First-principles data

1. a-SiO<sub>2</sub> with free OH at 1.4 per nm², ligand transfer O* + COCl2 → O-COCl* + Cl*, which hands Cl to a top Si atom (originally bonded to 4 O), 1.45 nm² supercell: RPBE//r²SCAN+rVV10 (remark: not checked against measurements; one patch of a glass that a learned potential made; the site is in a strained three-membered ring; the surface is metastable, as it has a lower form) activation barrier (from the adsorbed state) 1.57 eV, transition-state energy (relative to the separated reactants) 1.94 eV, reverse barrier 2.34 eV, overall barrier (largest rise from any state to a later one) 1.94 eV
2. otherwise clean Si(111)-2×2 with adatoms, reaction F* + H* → HF(g) (recombinative desorption) at an adatom and the nearest rest atom (Si-F and Si-H), 1.54 nm² cell: HSE06-D3(BJ)//r²SCAN+rVV10 (remark: r2SCAN+rVV10 missed its lab check on barriers) activation barrier 2.87 eV, reverse barrier (from the adsorbed products) 0.37 eV, overall barrier (largest rise from any state to a later one, desorption included) 2.89 eV